Computed values

| crystal | space group | method | volume [Å³ per atom] |
|---|---|---|---|
| Tb3NiGe2 | Pnma | PBE | 23 |